| compound | space group | theory | computed band gap [eV] |
|---|---|---|---|
| Ag1 Cs2 F6 Ga1 | Fm-3m | HSE06 | 4.9 |
| Cd2GaBiO6 | R3 | PBE0+SOC | 2.3 |
| Ga3Al5As4Bi4 | R3m | PBEsol+D3(BJ) | 0.0 |
| B5 N4 P1 | I-4 | r2SCAN+rVV10 | 3.5 |